Q: What does r2SCAN+U+rVV10 give for CsTiCl3 (P63/mmc)?
A: The ρ is 3.41 g/cc and the decomposition energy (negative if stable) is -68 meV atom⁻¹.

Q: What does HSE06 give for PbSnF4 (P4/mmm)?
A: The calculated min. direct gap is 4.51 eV.
When PbSnF4 (fluorite, Fm-3m) is measured, the band gap is 3.5 eV (quenched to room temperature).